CoRbO2(11-20) slab (R-3m, No. 166), NSP calculation by r²SCAN+rVV10 -> surface energy 0.91 J/m²
hexagonal La2O3 by r2SCAN -> formation energy -3.68 eV per atom; vs measured: formation enthalpy -1797 kJ/mol, or -3.7249 eV/atom
PbSiO4 (I4_1/amd, No. 141) by r2SCAN -> net spin moment 0.00 μ_B/atom
HfSrS2(10-10) slab (P6_3/mmc, No. 194) by r2SCAN -> surface energy 0.83 J/m²
AgY2KS4 (R3m, No. 160) by r2SCAN -> density ρ 3.82 g/cm^3, energy relative to the most stable decomposition products 11 meV per atom, cohesive energy (E_coh) 4.84 eV per atom
Ta-doped WS2 (10^19 cm⁻³) grown at 900 °C with an anion share of 0 by HSE06 defect energies in mass action (remark: an upper limit) -> common logarithm of the compensating charge per cubic centimetre 12
Eu2H3Br (P-3m1, No. 164) by r2SCAN -> theoretical direct gap Eg^dir 0.52 eV
GaAl2B3 (P-3m1) by r2SCAN -> atomic volume 10.7 Å³/atom
HfTlF7 (P4_2nm, No. 102) by r2SCAN -> theoretical band gap 4.07 eV
HfGeS (P4/nmm, No. 129) by r2SCAN -> density ρ 9.02 g/cm^3, cohesive energy (E_coh) 5.58 eV per atom, density of states at the Fermi energy 0.128 per eV per atom; vs measured: density 9.09 g/cm³ (tetragonal, X-ray density)
matlockite-type BaClF (P4/nmm, No. 129) by vdW-DF-cx -> formation energy -3.46 eV per atom
SnTi3B (Pm-3m, No. 221) by r²SCAN+rVV10 -> atomic volume 15.8 Å³/atom